At the DFT-HSE06 level, substitutional Si on the Ge site next to a vacant Ge site in rutile GeO2 (P4_2/mnm, #136) (charge -3, spin 1/2, about C1 symmetry, nucleus: Ge with 6 O at 1.86 to 1.91 Å, 4.37 Å from the atom with the most spin) shows a nuclear quadrupole coupling constant CQ of ⁷³Ge of 17.3 MHz, a η_EFG of 0.80 and an atomic spin population (Voronoi partitioning) of 0.000 electrons.

At the DD-PBE0 on HSE06 geometries level, substitutional Ge on the Si site next to substitutional Hf on the Si site in alpha-quartz SiO2 (P3_221, #154) (charge -1, spin 1/2, about C1 symmetry, nucleus: Ge with 4 O at 1.79 to 1.96 Å, part of the defect and with the most spin) (remark: a lower, rearranged state exists) shows a nuclear quadrupole coupling constant CQ of ⁷³Ge of 45.7 MHz and an atomic spin population (Voronoi partitioning) of 0.555 electrons.